Relaxed structures from a DFT study of Ti at the coincidence interface of Rh(111) with Ti(0001)

They can include metastable forms and reference structures, such as a clean host or a free molecule. Learned potentials proposed many of the starting structures, and made any amorphous part.

A periodic cell (Rh95Ti53), relaxed in r2SCAN with the first 29 atoms held:
148
Lattice="10.749 0 0 -5.3745 9.3089 0 -5.3745 3.103 22.1486" pbc="T T T"
Ti -4.969 7.659 18.939
Ti -3.785 2.795 19.011
Ti -0.864 3.446 18.991
Ti 2.001 4.011 18.991
Ti 4.849 4.749 19.002
Ti -2.893 5.594 19.023
Ti 0.08 6.21 18.991
Ti 2.954 6.893 19.023
Ti -1.983 8.308 19.002
Ti 0.976 9.065 19.011
Ti -7.024 9.92 19.002
Ti -4.219 10.489 19.023
Ti -1.349 11.116 19.011
Rh 0.406 4.556 21.026
Rh -6.277 6.887 21.047
Rh -3.647 6.912 21.047
Rh -4.983 9.177 21.047
Rh -2.258 4.454 21.055
Rh -4.87 4.568 21.092
Rh 3.139 4.638 21.051
Rh -1.033 6.882 21.051
Rh 1.65 6.914 21.055
Rh -7.695 9.118 21.092
Rh -2.342 9.29 21.092
Rh -6.264 11.456 21.051
Rh -3.549 11.609 21.055
Rh 0.303 9.237 21.178
Rh -8.971 11.435 21.178
Rh -0.864 11.614 21.178
Rh 1.778 0.656 1.22
Rh 4.454 0.668 1.195
Rh 7.121 0.704 1.194
Rh 9.815 0.722 1.218
Rh 0.42 3.007 1.19
Rh 3.093 2.982 1.192
Rh 5.757 2.996 1.194
Rh 8.443 3.019 1.188
Rh -0.947 5.323 1.197
Rh 1.742 5.346 1.191
Rh 4.399 5.318 1.224
Rh 7.085 5.321 1.217
Rh -2.251 7.638 1.221
Rh 0.424 7.676 1.188
Rh 3.098 7.698 1.219
Rh 5.781 7.66 1.256
Rh -0.939 2.236 3.367
Rh 1.747 2.231 3.398
Rh 4.432 2.224 3.392
Rh 7.121 2.241 3.391
Rh -2.283 4.56 3.395
Rh 0.403 4.561 3.397
Rh 3.075 4.554 3.396
Rh 5.767 4.553 3.4
Rh -3.634 6.883 3.381
Rh -0.925 6.876 3.393
Rh 1.76 6.897 3.37
Rh 4.426 6.89 3.404
Rh -4.965 9.221 3.403
Rh -2.269 9.201 3.398
Rh 0.414 9.212 3.392
Rh 3.094 9.232 3.395
Rh 0.411 1.469 5.574
Rh 3.1 1.464 5.585
Rh 5.782 1.455 5.584
Rh 8.473 1.461 5.577
Rh -0.938 3.794 5.606
Rh 1.745 3.797 5.59
Rh 4.433 3.793 5.586
Rh 7.126 3.772 5.585
Rh -2.273 6.091 5.588
Rh 0.385 6.105 5.599
Rh 3.073 6.124 5.575
Rh 5.778 6.109 5.566
Rh -3.62 8.434 5.566
Rh -0.942 8.43 5.581
Rh 1.734 8.44 5.578
Rh 4.429 8.448 5.576
Rh -3.62 5.295 7.747
Rh -2.288 7.622 7.747
Rh -4.968 7.661 7.713
Rh -2.261 3.009 7.781
Rh 0.421 3.032 7.776
Rh 3.088 3.038 7.784
Rh 5.77 3.011 7.782
Ti -0.944 5.315 7.8
Rh 1.716 5.344 7.78
Rh 4.41 5.363 7.758
Rh 0.37 7.641 7.777
Rh 3.051 7.683 7.751
Rh -6.279 10.01 7.752
Rh -3.592 10.008 7.752
Rh -0.936 9.974 7.78
Rh 1.753 9.998 7.783
Rh -3.693 6.819 9.932
Rh 4.404 6.988 9.948
Rh -4.874 9.194 9.933
Rh 5.685 4.554 10.04
Rh -2.226 9.137 10.028
Rh 3.124 9.308 10.024
Rh -0.847 2.215 10.069
Rh 1.839 2.233 10.074
Rh 4.457 2.204 10.062
Rh 7.085 2.231 10.08
Rh -2.353 4.485 10.069
Rh 0.415 4.551 10.098
Rh 3.071 4.659 10.068
Rh -1.009 6.823 10.056
Rh 1.69 6.956 10.07
Rh 0.418 9.241 10.079
Ti -2.14 2.195 12.109
Ti 0.736 2.886 12.142
Ti 3.712 3.515 12.095
Ti -4.048 4.332 12.14
Ti -1.177 5.091 12.115
Ti 1.691 5.665 12.144
Ti 4.606 6.311 12.117
Ti -3.216 7.288 12.113
Ti -0.343 7.921 12.112
Ti 2.463 8.494 12.117
Ti -5.529 9.343 12.11
Ti -2.57 10.106 12.119
Ti 0.406 10.744 12.18
Ti -3.736 2.656 14.435
Ti -0.863 3.368 14.385
Ti 2.074 4.038 14.387
Ti 4.939 4.738 14.411
Ti -2.898 5.53 14.378
Ti 0.017 6.238 14.383
Ti 2.924 6.934 14.383
Ti -4.961 7.65 14.356
Ti -2.016 8.384 14.408
Ti 0.854 9.077 14.43
Ti -7.064 9.834 14.409
Ti -4.158 10.488 14.381
Ti -1.26 11.213 14.425
Ti 0.794 2.859 16.738
Ti 3.725 3.565 16.743
Ti -4.125 4.368 16.713
Ti -1.253 5.059 16.739
Ti 1.677 5.737 16.737
Ti -6.2 6.435 16.694
Ti -3.293 7.199 16.691
Ti -0.396 7.916 16.744
Ti 2.515 8.574 16.714
Ti -5.408 9.332 16.692
Ti -2.539 10.03 16.711
Ti -7.478 11.479 16.742
Ti 0.403 10.758 16.771

A periodic cell (Rh95Ti53), relaxed in r2SCAN with the first 29 atoms held:
148
Lattice="10.749 0 0 -5.3745 9.3089 0 -5.3745 3.103 22.1486" pbc="T T T"
Ti -4.969 7.659 18.939
Ti -3.785 2.795 19.011
Ti -0.864 3.446 18.991
Ti 2.001 4.011 18.991
Ti 4.849 4.749 19.002
Ti -2.893 5.594 19.023
Ti 0.08 6.21 18.991
Ti 2.954 6.893 19.023
Ti -1.983 8.308 19.002
Ti 0.976 9.065 19.011
Ti -7.024 9.92 19.002
Ti -4.219 10.489 19.023
Ti -1.349 11.116 19.011
Rh 0.406 4.556 21.026
Rh -6.277 6.887 21.047
Rh -3.647 6.912 21.047
Rh -4.983 9.177 21.047
Rh -2.258 4.454 21.055
Rh -4.87 4.568 21.092
Rh 3.139 4.638 21.051
Rh -1.033 6.882 21.051
Rh 1.65 6.914 21.055
Rh -7.695 9.118 21.092
Rh -2.342 9.29 21.092
Rh -6.264 11.456 21.051
Rh -3.549 11.609 21.055
Rh 0.303 9.237 21.178
Rh -8.971 11.435 21.178
Rh -0.864 11.614 21.178
Rh 1.775 0.649 1.217
Rh 4.455 0.664 1.19
Rh 7.121 0.701 1.191
Rh 9.814 0.715 1.221
Rh 0.416 3.006 1.19
Rh 3.094 2.98 1.191
Rh 5.756 2.995 1.194
Rh 8.441 3.016 1.192
Rh -0.95 5.321 1.19
Rh 1.743 5.345 1.19
Rh 4.398 5.317 1.223
Rh 7.083 5.319 1.221
Rh -2.254 7.631 1.22
Rh 0.424 7.671 1.195
Rh 3.1 7.695 1.218
Rh 5.778 7.656 1.26
Rh -0.938 2.242 3.391
Rh 1.748 2.223 3.394
Rh 4.429 2.216 3.39
Rh 7.116 2.232 3.391
Rh 0.404 4.542 3.368
Rh 3.073 4.548 3.395
Rh 5.761 4.547 3.398
Rh -2.284 4.555 3.397
Rh -3.621 6.873 3.408
Rh -0.924 6.873 3.393
Rh 1.745 6.886 3.395
Rh 4.421 6.884 3.408
Rh -4.965 9.216 3.405
Rh -2.281 9.205 3.371
Rh 0.411 9.207 3.388
Rh 3.102 9.234 3.371
Rh 5.775 1.447 5.58
Rh 8.468 1.446 5.573
Rh 0.417 1.458 5.584
Rh 3.102 1.452 5.578
Rh -0.932 3.774 5.581
Rh 1.744 3.791 5.582
Rh 4.425 3.779 5.584
Rh 7.123 3.761 5.586
Rh -2.281 6.091 5.582
Rh 0.391 6.121 5.603
Rh 3.069 6.119 5.582
Rh 5.77 6.102 5.573
Rh -3.613 8.433 5.567
Rh -0.932 8.424 5.593
Rh 1.721 8.436 5.591
Rh 4.423 8.444 5.566
Rh -4.973 7.654 7.715
Rh -6.289 9.99 7.75
Rh -3.588 9.992 7.748
Rh -2.264 2.991 7.784
Rh 0.421 3.02 7.778
Rh 3.084 3.028 7.786
Rh 5.761 3 7.779
Rh -3.631 5.293 7.751
Rh -0.943 5.315 7.777
Rh 1.719 5.359 7.777
Rh 4.4 5.358 7.752
Rh -2.281 7.614 7.752
Ti 0.379 7.659 7.8
Rh 3.041 7.678 7.751
Rh -0.927 9.96 7.778
Rh 1.749 9.997 7.774
Rh 4.397 6.978 9.943
Rh -4.878 9.177 9.927
Rh 5.676 4.539 10.016
Rh -3.71 6.801 9.955
Rh -2.226 9.122 10.03
Rh 3.112 9.283 10.024
Rh -0.85 2.192 10.058
Rh 1.837 2.219 10.06
Rh 4.453 2.198 10.073
Rh 7.082 2.223 10.074
Rh -2.332 4.47 10.073
Rh 0.399 4.559 10.095
Rh 3.062 4.649 10.069
Rh -1.032 6.799 10.071
Rh 1.692 6.953 10.076
Rh 0.415 9.246 10.071
Ti -2.133 2.219 12.098
Ti 0.744 2.905 12.124
Ti 3.717 3.525 12.099
Ti -4.032 4.367 12.113
Ti -1.184 5.093 12.138
Ti 1.685 5.666 12.14
Ti 4.608 6.325 12.108
Ti -3.211 7.309 12.119
Ti -0.321 7.925 12.1
Ti 2.47 8.525 12.142
Ti -5.528 9.363 12.103
Ti -2.559 10.118 12.119
Ti 0.409 10.769 12.186
Ti -3.727 2.676 14.427
Ti -0.852 3.372 14.384
Ti 2.076 4.049 14.386
Ti 4.95 4.747 14.404
Ti -2.904 5.541 14.381
Ti 0.025 6.252 14.385
Ti 2.925 6.936 14.382
Ti -4.965 7.665 14.352
Ti -2.011 8.392 14.409
Ti 0.849 9.093 14.434
Ti -7.059 9.851 14.412
Ti -4.152 10.499 14.375
Ti -1.257 11.224 14.432
Ti 0.799 2.862 16.736
Ti 3.726 3.574 16.742
Ti -4.127 4.37 16.714
Ti -1.251 5.065 16.738
Ti 1.678 5.741 16.738
Ti -6.197 6.439 16.69
Ti -3.293 7.204 16.691
Ti -0.397 7.923 16.742
Ti 2.517 8.576 16.713
Ti -5.405 9.337 16.691
Ti -2.538 10.032 16.712
Ti -7.478 11.487 16.741
Ti 0.409 10.764 16.77

A periodic cell (Rh95Ti53), relaxed in r2SCAN with the first 29 atoms held:
148
Lattice="10.749 0 0 -5.3745 9.3089 0 -5.3745 3.103 22.1486" pbc="T T T"
Ti -4.969 7.659 18.939
Ti -3.785 2.795 19.011
Ti -0.864 3.446 18.991
Ti 2.001 4.011 18.991
Ti 4.849 4.749 19.002
Ti -2.893 5.594 19.023
Ti 0.08 6.21 18.991
Ti 2.954 6.893 19.023
Ti -1.983 8.308 19.002
Ti 0.976 9.065 19.011
Ti -7.024 9.92 19.002
Ti -4.219 10.489 19.023
Ti -1.349 11.116 19.011
Rh 0.406 4.556 21.026
Rh -6.277 6.887 21.047
Rh -3.647 6.912 21.047
Rh -4.983 9.177 21.047
Rh -2.258 4.454 21.055
Rh -4.87 4.568 21.092
Rh 3.139 4.638 21.051
Rh -1.033 6.882 21.051
Rh 1.65 6.914 21.055
Rh -7.695 9.118 21.092
Rh -2.342 9.29 21.092
Rh -6.264 11.456 21.051
Rh -3.549 11.609 21.055
Rh 0.303 9.237 21.178
Rh -8.971 11.435 21.178
Rh -0.864 11.614 21.178
Rh 1.773 0.652 1.216
Rh 4.449 0.664 1.19
Rh 7.12 0.699 1.191
Rh 9.812 0.714 1.221
Rh 0.416 3.005 1.193
Rh 3.089 2.981 1.19
Rh 5.752 2.995 1.194
Rh 8.439 3.018 1.187
Rh -0.949 5.321 1.191
Rh 1.74 5.344 1.193
Rh 4.394 5.317 1.223
Rh 7.08 5.322 1.217
Rh -2.256 7.633 1.227
Rh 0.422 7.669 1.189
Rh 3.097 7.694 1.222
Rh 5.775 7.657 1.256
Rh -0.945 2.244 3.393
Rh 1.744 2.222 3.396
Rh 4.426 2.216 3.389
Rh 7.112 2.236 3.389
Rh -2.293 4.541 3.367
Rh 3.072 4.547 3.394
Rh 5.761 4.549 3.398
Rh 0.395 4.557 3.398
Rh -3.625 6.873 3.405
Rh -0.935 6.874 3.395
Rh 1.739 6.886 3.398
Rh 4.423 6.884 3.408
Rh -4.982 9.225 3.378
Rh -2.274 9.197 3.393
Rh 0.419 9.216 3.362
Rh 3.087 9.227 3.397
Rh 5.77 1.446 5.574
Rh 0.41 1.452 5.573
Rh 3.096 1.455 5.58
Rh 8.46 1.452 5.584
Rh -0.948 3.776 5.583
Rh 1.739 3.785 5.589
Rh 4.429 3.779 5.582
Rh 7.12 3.769 5.58
Rh -2.293 6.11 5.604
Rh 0.381 6.11 5.591
Rh 3.069 6.12 5.582
Rh 5.77 6.098 5.573
Rh -3.616 8.426 5.577
Rh -0.961 8.427 5.593
Rh 1.721 8.443 5.578
Rh 4.431 8.443 5.566
Rh -4.961 7.647 7.717
Rh 3.05 7.683 7.747
Rh -6.284 9.99 7.745
Rh -3.595 9.988 7.744
Rh -2.271 2.997 7.78
Rh 0.416 3.011 7.781
Rh 3.082 3.022 7.781
Rh 5.758 3.002 7.783
Rh -3.637 5.296 7.753
Rh -0.955 5.316 7.78
Rh 1.713 5.346 7.779
Rh 4.402 5.355 7.751
Ti -2.3 7.627 7.762
Rh 0.349 7.64 7.784
Rh -0.95 9.971 7.772
Rh 1.735 9.99 7.778
Rh 4.381 6.974 9.943
Rh -4.892 9.171 9.924
Rh 5.659 4.527 10.031
Rh -3.737 6.785 9.969
Rh -2.26 9.112 10.019
Rh 3.112 9.293 10.016
Rh -0.851 2.191 10.055
Rh 1.828 2.211 10.066
Rh 4.437 2.188 10.075
Rh 7.07 2.217 10.067
Rh -2.335 4.474 10.075
Rh 0.395 4.548 10.097
Rh 3.055 4.64 10.05
Rh -1.025 6.801 10.086
Rh 1.686 6.955 10.066
Rh 0.384 9.225 10.072
Ti -2.126 2.215 12.093
Ti 0.749 2.898 12.127
Ti 3.72 3.524 12.099
Ti -4.021 4.369 12.114
Ti -1.178 5.088 12.145
Ti 1.688 5.667 12.123
Ti 4.617 6.323 12.108
Ti -3.159 7.311 12.117
Ti -0.324 7.941 12.125
Ti 2.476 8.504 12.116
Ti -5.508 9.359 12.109
Ti -2.531 10.122 12.126
Ti 0.431 10.774 12.18
Ti -3.716 2.683 14.429
Ti -0.844 3.365 14.388
Ti 2.078 4.055 14.381
Ti 4.958 4.745 14.405
Ti -2.896 5.545 14.384
Ti 0.034 6.249 14.386
Ti 2.929 6.939 14.375
Ti -4.952 7.656 14.351
Ti -2.013 8.402 14.41
Ti 0.868 9.097 14.433
Ti -7.057 9.847 14.404
Ti -4.137 10.502 14.377
Ti -1.245 11.22 14.429
Ti 0.802 2.863 16.738
Ti 3.727 3.573 16.741
Ti -4.126 4.372 16.713
Ti -1.25 5.063 16.738
Ti 1.68 5.741 16.736
Ti -6.195 6.439 16.688
Ti -3.292 7.205 16.694
Ti -0.394 7.923 16.743
Ti 2.521 8.575 16.71
Ti -5.403 9.337 16.687
Ti -2.534 10.035 16.719
Ti -7.476 11.482 16.741
Ti 0.41 10.766 16.769

A periodic cell (Rh95Ti53), relaxed in r2SCAN with the first 29 atoms held:
148
Lattice="10.749 0 0 -5.3745 9.3089 0 -5.3745 3.103 22.1486" pbc="T T T"
Ti -4.969 7.659 18.939
Ti -3.785 2.795 19.011
Ti -0.864 3.446 18.991
Ti 2.001 4.011 18.991
Ti 4.849 4.749 19.002
Ti -2.893 5.594 19.023
Ti 0.08 6.21 18.991
Ti 2.954 6.893 19.023
Ti -1.983 8.308 19.002
Ti 0.976 9.065 19.011
Ti -7.024 9.92 19.002
Ti -4.219 10.489 19.023
Ti -1.349 11.116 19.011
Rh 0.406 4.556 21.026
Rh -6.277 6.887 21.047
Rh -3.647 6.912 21.047
Rh -4.983 9.177 21.047
Rh -2.258 4.454 21.055
Rh -4.87 4.568 21.092
Rh 3.139 4.638 21.051
Rh -1.033 6.882 21.051
Rh 1.65 6.914 21.055
Rh -7.695 9.118 21.092
Rh -2.342 9.29 21.092
Rh -6.264 11.456 21.051
Rh -3.549 11.609 21.055
Rh 0.303 9.237 21.178
Rh -8.971 11.435 21.178
Rh -0.864 11.614 21.178
Rh 1.781 0.652 1.223
Rh 4.459 0.663 1.19
Rh 7.13 0.699 1.195
Rh 9.822 0.717 1.219
Rh 0.424 3.007 1.19
Rh 3.096 2.982 1.187
Rh 5.764 2.994 1.189
Rh 8.452 3.016 1.191
Rh -0.94 5.323 1.194
Rh 1.747 5.346 1.194
Rh 4.401 5.32 1.224
Rh 7.09 5.324 1.217
Rh -2.245 7.637 1.221
Rh 0.431 7.673 1.192
Rh 3.104 7.697 1.221
Rh 5.781 7.662 1.256
Rh 1.758 2.224 3.395
Rh 4.45 2.229 3.361
Rh 7.125 2.237 3.39
Rh -0.942 2.253 3.367
Rh 3.085 4.546 3.395
Rh 5.771 4.55 3.396
Rh -2.28 4.557 3.394
Rh 0.411 4.554 3.397
Rh -3.615 6.862 3.38
Rh -0.921 6.878 3.396
Rh 1.757 6.888 3.397
Rh 4.436 6.888 3.407
Rh -4.954 9.221 3.404
Rh -2.263 9.204 3.396
Rh 0.419 9.214 3.391
Rh 3.104 9.23 3.399
Rh 0.435 1.456 5.59
Rh 3.098 1.454 5.603
Rh 5.782 1.456 5.578
Rh 8.486 1.456 5.579
Rh -0.926 3.769 5.581
Rh 1.759 3.784 5.587
Rh 4.442 3.778 5.574
Rh 7.131 3.765 5.586
Rh -2.279 6.097 5.574
Rh 0.401 6.106 5.59
Rh 3.09 6.116 5.58
Rh 5.79 6.107 5.566
Rh -0.934 8.437 5.582
Rh 1.745 8.45 5.587
Rh 4.447 8.446 5.574
Rh -3.608 8.453 5.584
Rh -3.62 5.298 7.745
Rh -4.953 7.663 7.713
Rh 3.081 7.686 7.75
Rh -2.241 2.989 7.78
Rh 0.448 3.002 7.781
Rh 3.099 3.03 7.775
Rh 5.772 3.003 7.778
Rh -0.927 5.307 7.782
Rh 1.744 5.339 7.777
Rh 4.422 5.361 7.752
Rh -2.28 7.633 7.751
Rh 0.396 7.649 7.78
Rh -6.245 9.991 7.755
Ti -3.569 10.003 7.766
Rh -0.938 9.972 7.78
Rh 1.773 10 7.783
Rh -3.667 6.822 9.931
Rh 4.433 6.993 9.946
Rh 5.699 4.554 10.018
Rh -2.17 9.119 10.041
Rh -4.818 9.196 9.963
Rh 3.154 9.302 10.036
Rh -0.819 2.193 10.068
Rh 1.856 2.25 10.073
Rh 4.465 2.2 10.076
Rh 7.101 2.22 10.063
Rh -2.313 4.474 10.059
Rh 0.42 4.553 10.098
Rh 3.088 4.664 10.06
Rh -0.988 6.809 10.067
Rh 1.726 6.962 10.057
Rh 0.449 9.236 10.069
Ti -2.157 2.21 12.096
Ti 0.706 2.896 12.145
Ti 3.691 3.516 12.1
Ti -4.057 4.347 12.114
Ti -1.212 5.096 12.131
Ti 1.653 5.662 12.125
Ti 4.567 6.308 12.111
Ti -3.251 7.293 12.117
Ti -0.368 7.93 12.108
Ti 2.44 8.499 12.117
Ti -5.566 9.344 12.124
Ti -2.634 10.112 12.112
Ti 0.381 10.753 12.176
Ti -3.759 2.668 14.426
Ti -0.887 3.37 14.387
Ti 2.051 4.046 14.381
Ti 4.926 4.739 14.407
Ti -2.93 5.533 14.381
Ti -0.003 6.242 14.386
Ti 2.898 6.932 14.376
Ti -4.993 7.66 14.353
Ti -2.04 8.39 14.402
Ti 0.831 9.081 14.43
Ti -7.098 9.841 14.413
Ti -4.186 10.494 14.378
Ti -1.288 11.21 14.427
Ti 0.786 2.861 16.737
Ti 3.713 3.568 16.739
Ti -4.138 4.367 16.712
Ti -1.265 5.062 16.739
Ti 1.666 5.738 16.737
Ti -6.212 6.436 16.69
Ti -3.306 7.202 16.689
Ti -0.412 7.92 16.741
Ti 2.502 8.571 16.713
Ti -5.423 9.336 16.698
Ti -2.551 10.027 16.712
Ti -7.493 11.482 16.742
Ti 0.395 10.759 16.768

A periodic cell (Rh95Ti53), relaxed in r2SCAN with the first 29 atoms held:
148
Lattice="10.749 0 0 -5.3745 9.3089 0 -5.3745 3.103 22.1486" pbc="T T T"
Ti -4.969 7.659 18.939
Ti -3.785 2.795 19.011
Ti -0.864 3.446 18.991
Ti 2.001 4.011 18.991
Ti 4.849 4.749 19.002
Ti -2.893 5.594 19.023
Ti 0.08 6.21 18.991
Ti 2.954 6.893 19.023
Ti -1.983 8.308 19.002
Ti 0.976 9.065 19.011
Ti -7.024 9.92 19.002
Ti -4.219 10.489 19.023
Ti -1.349 11.116 19.011
Rh 0.406 4.556 21.026
Rh -6.277 6.887 21.047
Rh -3.647 6.912 21.047
Rh -4.983 9.177 21.047
Rh -2.258 4.454 21.055
Rh -4.87 4.568 21.092
Rh 3.139 4.638 21.051
Rh -1.033 6.882 21.051
Rh 1.65 6.914 21.055
Rh -7.695 9.118 21.092
Rh -2.342 9.29 21.092
Rh -6.264 11.456 21.051
Rh -3.549 11.609 21.055
Rh 0.303 9.237 21.178
Rh -8.971 11.435 21.178
Rh -0.864 11.614 21.178
Rh 1.776 0.649 1.216
Rh 4.454 0.664 1.196
Rh 7.123 0.699 1.191
Rh 9.815 0.713 1.224
Rh 0.418 3.002 1.19
Rh 3.093 2.98 1.187
Rh 5.756 2.995 1.189
Rh 8.444 3.015 1.188
Rh -0.947 5.321 1.191
Rh 1.745 5.346 1.193
Rh 4.399 5.319 1.223
Rh 7.083 5.322 1.221
Rh -2.254 7.636 1.22
Rh 0.427 7.673 1.189
Rh 3.101 7.697 1.22
Rh 5.778 7.66 1.259
Rh -0.94 2.244 3.393
Rh 1.738 2.231 3.37
Rh 4.431 2.217 3.386
Rh 7.127 2.243 3.362
Rh 3.077 4.544 3.393
Rh 5.764 4.545 3.397
Rh -2.285 4.556 3.395
Rh 0.404 4.554 3.395
Rh -3.62 6.875 3.406
Rh -0.925 6.861 3.366
Rh 1.746 6.887 3.398
Rh 4.425 6.884 3.406
Rh -4.961 9.218 3.407
Rh -2.266 9.2 3.395
Rh 0.411 9.212 3.39
Rh 3.089 9.228 3.398
Rh 5.765 1.449 5.593
Rh 0.425 1.461 5.577
Rh 3.112 1.454 5.587
Rh 8.462 1.455 5.575
Rh -0.936 3.771 5.592
Rh 1.75 3.782 5.579
Rh 4.432 3.777 5.579
Rh 7.121 3.759 5.578
Rh -2.278 6.094 5.574
Rh 0.389 6.111 5.583
Rh 3.073 6.113 5.58
Rh 5.777 6.097 5.571
Rh -3.612 8.434 5.572
Rh -0.941 8.448 5.597
Rh 1.729 8.446 5.585
Rh 4.43 8.448 5.572
Rh 4.41 5.35 7.749
Rh -4.966 7.657 7.71
Rh 3.059 7.683 7.745
Rh -2.268 2.986 7.778
Rh 0.433 3.01 7.777
Rh 3.097 3.019 7.779
Rh 5.758 2.999 7.778
Rh -3.629 5.294 7.752
Rh -0.94 5.313 7.778
Rh 1.731 5.341 7.78
Rh -2.29 7.622 7.752
Rh 0.379 7.655 7.783
Rh -6.277 9.996 7.751
Rh -3.567 9.991 7.752
Ti -0.926 9.974 7.784
Rh 1.738 9.991 7.782
Rh 4.408 6.972 9.924
Rh -4.877 9.176 9.936
Rh 5.679 4.542 10.027
Rh -3.701 6.806 9.953
Rh -2.239 9.124 10.045
Rh 3.131 9.293 10.027
Rh -0.841 2.192 10.055
Rh 1.843 2.212 10.061
Rh 4.447 2.203 10.065
Rh 7.071 2.214 10.073
Rh -2.332 4.471 10.059
Rh 0.406 4.555 10.083
Rh 3.07 4.642 10.066
Rh -1.01 6.825 10.065
Rh 1.709 6.959 10.071
Rh 0.435 9.227 10.091
Ti -2.14 2.217 12.088
Ti 0.743 2.905 12.119
Ti 3.715 3.53 12.111
Ti -4.038 4.364 12.118
Ti -1.191 5.097 12.12
Ti 1.673 5.668 12.127
Ti 4.595 6.325 12.104
Ti -3.214 7.298 12.123
Ti -0.358 7.923 12.124
Ti 2.457 8.509 12.129
Ti -5.527 9.364 12.108
Ti -2.555 10.123 12.145
Ti 0.408 10.758 12.192
Ti -3.73 2.674 14.428
Ti -0.859 3.37 14.376
Ti 2.069 4.049 14.382
Ti 4.947 4.75 14.407
Ti -2.902 5.54 14.379
Ti 0.017 6.239 14.387
Ti 2.917 6.936 14.378
Ti -4.97 7.66 14.351
Ti -2.025 8.392 14.418
Ti 0.85 9.085 14.432
Ti -7.073 9.846 14.404
Ti -4.161 10.506 14.381
Ti -1.258 11.225 14.438
Ti 0.794 2.865 16.737
Ti 3.722 3.573 16.743
Ti -4.128 4.369 16.712
Ti -1.255 5.061 16.738
Ti 1.676 5.741 16.737
Ti -6.201 6.439 16.691
Ti -3.298 7.201 16.692
Ti -0.399 7.92 16.745
Ti 2.514 8.576 16.713
Ti -5.41 9.337 16.689
Ti -2.541 10.034 16.715
Ti -7.479 11.484 16.74
Ti 0.407 10.763 16.771

A periodic cell (Rh95Ti53), relaxed in r2SCAN with the first 29 atoms held:
148
Lattice="10.749 0 0 -5.3745 9.3089 0 -5.3745 3.103 22.1486" pbc="T T T"
Ti -4.969 7.659 18.939
Ti -3.785 2.795 19.011
Ti -0.864 3.446 18.991
Ti 2.001 4.011 18.991
Ti 4.849 4.749 19.002
Ti -2.893 5.594 19.023
Ti 0.08 6.21 18.991
Ti 2.954 6.893 19.023
Ti -1.983 8.308 19.002
Ti 0.976 9.065 19.011
Ti -7.024 9.92 19.002
Ti -4.219 10.489 19.023
Ti -1.349 11.116 19.011
Rh 0.406 4.556 21.026
Rh -6.277 6.887 21.047
Rh -3.647 6.912 21.047
Rh -4.983 9.177 21.047
Rh -2.258 4.454 21.055
Rh -4.87 4.568 21.092
Rh 3.139 4.638 21.051
Rh -1.033 6.882 21.051
Rh 1.65 6.914 21.055
Rh -7.695 9.118 21.092
Rh -2.342 9.29 21.092
Rh -6.264 11.456 21.051
Rh -3.549 11.609 21.055
Rh 0.303 9.237 21.178
Rh -8.971 11.435 21.178
Rh -0.864 11.614 21.178
Rh 1.774 0.653 1.216
Rh 4.454 0.664 1.19
Rh 7.126 0.701 1.191
Rh 9.818 0.719 1.22
Rh 0.417 3.006 1.193
Rh 3.09 2.981 1.191
Rh 5.758 2.996 1.19
Rh 8.447 3.018 1.193
Rh -0.945 5.321 1.193
Rh 1.742 5.344 1.193
Rh 4.396 5.32 1.219
Rh 7.087 5.322 1.217
Rh -2.252 7.632 1.22
Rh 0.426 7.67 1.193
Rh 3.101 7.696 1.216
Rh 5.78 7.661 1.26
Rh -0.939 2.241 3.395
Rh 1.75 2.223 3.396
Rh 4.432 2.22 3.389
Rh 7.118 2.238 3.389
Rh 3.082 4.55 3.395
Rh 5.762 4.536 3.369
Rh -2.289 4.558 3.397
Rh 0.405 4.557 3.396
Rh -3.625 6.876 3.403
Rh -0.928 6.878 3.395
Rh 1.753 6.888 3.397
Rh 4.429 6.887 3.403
Rh -4.963 9.216 3.403
Rh -2.256 9.207 3.369
Rh 0.415 9.211 3.389
Rh 3.083 9.236 3.369
Rh 8.471 1.446 5.576
Rh 0.419 1.456 5.578
Rh 3.105 1.456 5.577
Rh 5.779 1.454 5.584
Rh -0.938 3.77 5.589
Rh 1.757 3.787 5.587
Rh 4.44 3.79 5.576
Rh 7.117 3.769 5.577
Rh -2.288 6.095 5.578
Rh 0.395 6.113 5.588
Rh 3.082 6.12 5.578
Rh 5.776 6.117 5.587
Rh -3.632 8.428 5.587
Rh -0.948 8.435 5.576
Rh 1.741 8.446 5.576
Rh 4.444 8.435 5.587
Rh -3.629 5.297 7.744
Rh 4.415 5.372 7.749
Rh -2.306 7.62 7.747
Ti -4.97 7.661 7.724
Rh 3.065 7.681 7.744
Rh -6.268 9.985 7.749
Rh -3.594 10.001 7.744
Rh -2.259 2.991 7.783
Rh 0.428 3.011 7.776
Rh 3.095 3.031 7.783
Rh 5.768 3.011 7.778
Rh -0.945 5.311 7.776
Rh 1.734 5.348 7.775
Rh 0.382 7.647 7.782
Rh -0.939 9.972 7.777
Rh 1.76 9.995 7.778
Rh -3.697 6.815 9.948
Rh 4.408 6.981 9.95
Rh -4.873 9.188 9.949
Rh 5.686 4.559 10.023
Rh -2.237 9.131 10.024
Rh 3.138 9.293 10.025
Rh -0.842 2.201 10.063
Rh 1.842 2.232 10.064
Rh 4.457 2.206 10.065
Rh 7.091 2.224 10.065
Rh -2.327 4.476 10.067
Rh 0.405 4.557 10.081
Rh 3.069 4.656 10.062
Rh -1.013 6.816 10.061
Rh 1.699 6.964 10.065
Rh 0.414 9.241 10.064
Ti -2.139 2.212 12.097
Ti 0.736 2.896 12.123
Ti 3.709 3.521 12.096
Ti -4.045 4.351 12.121
Ti -1.193 5.097 12.124
Ti 1.677 5.666 12.123
Ti 4.608 6.317 12.127
Ti -3.223 7.311 12.127
Ti -0.35 7.929 12.098
Ti 2.457 8.506 12.121
Ti -5.542 9.341 12.128
Ti -2.567 10.112 12.122
Ti 0.409 10.759 12.175
Ti -3.734 2.67 14.43
Ti -0.861 3.368 14.38
Ti 2.068 4.048 14.378
Ti 4.939 4.74 14.413
Ti -2.912 5.537 14.379
Ti 0.017 6.246 14.379
Ti 2.919 6.938 14.379
Ti -4.967 7.656 14.361
Ti -2.019 8.385 14.413
Ti 0.845 9.083 14.43
Ti -7.075 9.846 14.413
Ti -4.159 10.495 14.379
Ti -1.262 11.219 14.429
Ti 0.794 2.862 16.735
Ti 3.719 3.569 16.741
Ti -4.129 4.369 16.712
Ti -1.255 5.063 16.736
Ti 1.675 5.738 16.735
Ti -6.203 6.437 16.694
Ti -3.296 7.2 16.694
Ti -0.398 7.919 16.742
Ti 2.511 8.575 16.711
Ti -5.41 9.336 16.693
Ti -2.541 10.03 16.711
Ti -7.482 11.486 16.742
Ti 0.404 10.761 16.767
